First-principles data

| Crystal | Symmetry | System | Functional | Remark | Result |
|---|---|---|---|---|---|
| (110)-oriented inverse Heusler Mn2RuSi surface | - | 6.1 Å thick film | PBEsol | doubtful | mean distance to the nearest neighbour 2.436 Å; distance between the film's outermost nuclei 4.207 Å; shortest distance between two atoms 2.398 Å |
| (101)-oriented Al3Cu2 surface | I4/mmm | 10.9 Å thick film | PBEsol | - | mean distance to the nearest neighbour 2.532 Å; distance between the film's outermost nuclei 9.866 Å; shortest distance between two atoms 2.441 Å |
| Si4TaTi | - | thin (110)-oriented layer, thickness t ≈ 8 Å (ordered-cell indices), Ge substitution at the outermost Si sites | PBEsol | - | mean distance to the nearest neighbour 2.518 Å; height between the outermost atoms 7.585 Å; distance from a replaced site to the nearest atom of the rest of the film 2.537 Å |
| Ag | - | (0001) film, about 14 Å thick, with Fe for the outermost Ag | PBE | - | mean distance to the nearest neighbour 2.816 Å; height between the outermost atoms 11.54 Å; distance from a replaced site to the nearest atom of the rest of the film 2.758 Å |
| (001)-oriented MgPb surface | C2/m | 16.1 Å thick film | PBE | - | mean distance to the nearest neighbour 3.191 Å; distance between the film's outermost nuclei 14.10 Å; shortest distance between two atoms 3.173 Å |
| Zr2NiZnAl2 | C2/m | (010) surface, 3.8 Å film | PBEsol | - | mean distance to the nearest neighbour 2.574 Å; distance between the film's outermost nuclei 2.795 Å; shortest distance between two atoms 2.393 Å |
| La4N2S3 | Pnnm | (100) surface, 10.2 Å film | PBE | - | mean distance to the nearest neighbour 2.529 Å; shortest distance between two atoms 2.277 Å |
| (100)-oriented Hg4MgS5 surface | I-4m2 | 6.2 Å thick film | PBEsol | - | mean distance to the nearest neighbour 2.470 Å; distance between the film's outermost nuclei 4.551 Å; shortest distance between two atoms 2.379 Å |
| (100)-oriented Al5As3P2 surface | I-4m2 | 4.0 Å thick film | r2SCAN | - | mean distance to the nearest neighbour 2.331 Å; distance between the film's outermost nuclei 2.959 Å; shortest distance between two atoms 2.279 Å |
| (110)-oriented Te4Zr5 surface | I4/m | 15.2 Å thick film | r2SCAN | - | mean distance to the nearest neighbour 2.927 Å; distance between the film's outermost nuclei 12.81 Å; shortest distance between two atoms 2.899 Å |
| (0001)-oriented trigonal tellurium surface | - | 6.0 Å thick film | PBE | - | mean distance to the nearest neighbour 3.094 Å; distance between the film's outermost nuclei 3.374 Å; shortest distance between two atoms 3.094 Å |
| platinum monogermanide (PtGe) | - | thin (010)-oriented layer, thickness ≈ 7 Å, Co substituted for the outermost Pt | PBEsol | - | mean distance to the nearest neighbour 2.311 Å; height between the outermost atoms 5.060 Å; distance from a replaced site to the nearest atom of the rest of the film 2.244 Å |